Simulation summary

r2SCAN predicts that a C dangling bond (backed by three Si, a C adatom over a second-layer C) near the interface of SiO2 on the polar faces of 4H-SiC (0.5 Å into the amorphous SiO2 from interface 1, the Si face, (0001), of 4H-SiC against SiO2, total charge 0, reaction: C• + HF → C-F + H) (remark: one path at one site in one model; a route with other bond changes is lower; the released atom ends up bonded, not free; an end point may not be fully relaxed; more than one step, with one saddle converged; not checked against measurements) has a relative energy of the transition state (zero: separated neutral dangling bond and HF gas molecule) of 1.22 eV.